First-principles data

Calculations on CF$_{2}$ICF$_{2}$I → CF$_{2}$I + CF$_{2}$I (gas phase) (parent molecule: tetrafluoro-1,2-diiodoethane) with B2GP-PLYP-D3(BJ)//ωB97X-D3(BJ) (remark: not checked against measurements) yield a BDE(0 K) of 3.56 eV.
With B2GP-PLYP-D3(BJ)//ωB97X-D3(BJ), we obtain for the gas-phase dissociation CoI(CO)3 → Co(CO)3 + I (remark: not checked against measurements; a ground state's spin is unsure; spin-contaminated) a BDE(0 K) of 2.69 eV.
With B2GP-PLYP-D3(BJ)//ωB97X-D3(BJ), we obtain for the reaction Sc(SH)(g) → Sc(g) + SH(g) (remark: not checked against measurements; a ground state's spin is unsure) a BDE(0 K) of 3.16 eV.
Calculations on the reaction FeBr(g) → Fe(g) + Br(g) with ωB97M-V//ωB97X-D3(BJ) (remark: not checked against measurements; includes a large, rough spin-orbit shift; a ground state's spin is unsure) yield a BDE(0 K) of 2.66 eV.